Simulation summary

With r2SCAN, we obtain for tetragonal GaRhV2 (P4/mmm) (remark: With all its spins parallel, the crystal lies 33 meV per spin above this order in r2SCAN, which is far less than in the model. So its spins don't follow the model, and none of these values can be relied on) a magnetic ordering temperature in the mean-field approximation of 631 K, an asymptotic Curie temperature of -642 K and a magnon energy bandwidth of 301 meV.